Computed values

GGA-PBEsol gives triclinic MoWOsTe4 in P-1, #2 an alloy formation enthalpy from the P-1 parent compounds Mo2OsTe4 and W2OsTe4 of -2.176 meV/atom.